{"formula": "freestanding ZrO2 membrane with (001) faces and 6 cation layers, derived from the polar oIII polymorph (Pca2_1)", "case": "polar axis c, 1×2 cell, with 2 × (OH⁻ added on the positive face and H⁺ added on the negative face), doped with 1 Si for Zr per 53 Å² cell, dopants in the middle layers", "xc": "one-shot HSE06 on r²SCAN+rVV10 orbitals and geometries", "remark": "not checked against measurements", "dissolution energy of SiO2 (α-cristobalite) with formation of monoclinic ZrO2 [eV per Si]": 1.388}
{"formula": "unsupported 6-cation-layer HfO2 (101) slab cleaved from the tetragonal P42/nmc phase", "case": "indexed on a 3.6 × 3.6 × 5.2 Å cell, bare, doped with 1 Si for Hf per 45 Å² cell, dopants in the second cation layer", "xc": "one-shot HSE06 on r²SCAN+rVV10 orbitals and geometries", "remark": "not checked against measurements", "dissolution energy of SiO2 (α-cristobalite) with formation of monoclinic HfO2 [eV per Si]": 0.821}
{"formula": "freestanding Hf0.5Zr0.5O2 membrane with (001) faces and 6 cation layers, derived from the polar oIII polymorph (Pca2_1)", "case": "polar axis c, Hf and Zr in alternate planes, 1×2 cell, with 2 × (OH⁻ added on the positive face and H⁺ added on the negative face), doped with 1 Si for Hf per 53 Å² cell, dopants in the outermost cation layer at the polarization's negative face", "xc": "one-shot HSE06 on r²SCAN+rVV10 orbitals and geometries", "remark": "not checked against measurements; includes a lasting rearrangement of the host", "dissolution energy of SiO2 (α-cristobalite) with formation of monoclinic HfO2 [eV per Si]": -0.755}